First-principles data

Ba3Pd2Ga2 in Immm was studied in PET-OMAD-S (machine-learned potential), where its E_f equals -0.5 eV per atom.

Ag5Cu3 in Pmm2 was studied in MACE-MPA-0 (machine-learned potential), where its E_f equals 0.1 eV per atom.

CrZrTaC3 in Imm2 was studied in DFT-PBEsol, where its E_f equals -0.4 eV per atom.

Within DFT (LDA), Fe6Pt3PdNi2 in P4/mmm is found to have an E_f of 0.0 eV per atom.

A freestanding sheet of Nb5Se2 in I4/mmm (1 layer) was studied in HSE06+D3(BJ) (remark: doubtful: it includes the strain energy of another functional's geometry), where its E_f equals -0.4 eV per atom.

Within DFT-PBEsol, Sr3CoC3PN2 in Pm is found to have an E_f of -0.5 eV per atom.

Within SOGGA, VCo2Ga3 in P4/mmm (remark: doubtful: it includes the strain energy of another functional's geometry) is found to have an E_f of -0.3 eV per atom.

Within BEEF-vdW, ZnHg2Se2Te in P1 (remark: doubtful: it includes the strain energy of another functional's geometry) is found to have an E_f of -0.2 eV per atom.

Sc6As2S in C2/m was studied in DFT-r2SCAN, where its E_f equals -1.2 eV per atom.

Within MACE-MPA-0 (machine-learned potential), Cd4ZrTiO8 in P2221 is found to have an E_f of -2.1 eV per atom.

Within DFT-PBEsol, Cu4InSn2Bi in Pmm2 is found to have an E_f of 0.0 eV per atom.

Within PET-MAD-S 1.6 (machine-learned potential), W4TeS7 in Pm (remark: doubtful: it includes the strain energy of another functional's geometry) is found to have an E_f of -0.7 eV per atom.

Within DFT-r2SCAN, La4Se3S5 in P1 is found to have an E_f of -2.1 eV per atom.

SrMgZn2F8 in Cmmm was studied in DFT-PBEsol, where its E_f equals -3.0 eV per atom.

A freestanding sheet of VSn2Se6 in P-31m (1 layer) was studied in DFT-PBEsol (remark: doubtful: it includes the strain energy of another functional's geometry), where its E_f equals -0.4 eV per atom.

Rb2Al2Se3S in P1 was studied in r2SCAN-L, where its E_f equals -1.3 eV per atom.

Within PET-MAD-S 1.6 (machine-learned potential), Zr5Ti3Se8 in Cm is found to have an E_f of -1.4 eV per atom.

Within OFR2, Rh4Cu in I4/m (remark: doubtful: it includes the strain energy of another functional's geometry) is found to have an E_f of 0.0 eV per atom.

SrMgZnAuGa2 in C2/m was studied in DFT-PBEsol, where its E_f equals -0.5 eV per atom.

Within DFT-PBEsol, MgAg2SnTe2Se2 in Fmm2 is found to have an E_f of -0.3 eV per atom.

In4Bi3SbO8 in R-3m was studied in DFT-r2SCAN, where its E_f equals -1.3 eV per atom.

Sc3Au2Ga4 in C2/m was studied in SG4 (remark: doubtful: it includes the strain energy of another functional's geometry), where its E_f equals -0.7 eV per atom.

Within DFT-PBEsol, K2Cu2Si3C in I4mm is found to have an E_f of 0.7 eV per atom.

Within DFT-r2SCAN, SrCa3Ag8Al8 in I4mm is found to have an E_f of -0.2 eV per atom.